We ran r²SCAN + spin-orbit coupling on C$_{10}$H$_{18}$O$_{7}$ [P2$_{1}$] and found that its r2SCAN band gap with spin-orbit coupling is 5.36 eV.
We ran r²SCAN+U on MgCoGe$_{2}$O$_{6}$ [P-1] and found that its separation of the two highest valence bands in the VBM spin channel is 0.00 eV.
When the lead neptunium chloride Pb$_{2}$NpCl$_{8}$ [C2/m] is calculated with r²SCAN+rVV10 shifted to the HSE06 gap, the long-wavelength limit of the optical refractive index n$_{∞}$ is 1.94, the high-frequency dielectric constant is 3.77, the n(589 nm) is 2.00, the birefringence Δn at long wavelengths is 0.093, the optical birefringence at 589 nm is 0.106 and the V-number is 23.
When Zr4Ru7As6 [Im-3m] is calculated with r2SCAN, the Drude plasma frequency is 1.94 eV, the √⟨v_F²⟩ is 2.08 ×10⁵ m/s and the ρ$_{0}$ × λ is 34.2 ×10⁻¹⁶ Ω m².
We ran r2SCAN on europium monosilicide (EuSi) [Cmcm] and found that its distance between nearest silicon atoms is 2.45 Å and its minimum Eu–Si interatomic distance is 3.14 Å.
We ran r2SCAN on the Au-Al-Sn compound Au$_{4}$Al$_{2}$Sn [R-3m] and found that its Re(ε) at 633 nm is -27 and its absorptive part ε$_{2}$ of the complex permittivity for 633 nm light is 27.
We ran r2SCAN on the La-Ag-In compound La$_{2}$AgIn$_{3}$ [P3m1] and found that its ε$_{2}$^inter(3 eV) is 11 and its ε$_{2}$^inter(5 eV) is 7.7.
We ran r2SCAN on the La-Zn-Sn compound La$_{2}$Zn$_{3}$Sn$_{6}$ [Cmcm] and found that its DOS(E$_{F}$) (with SOC) is 0.22 per eV per atom.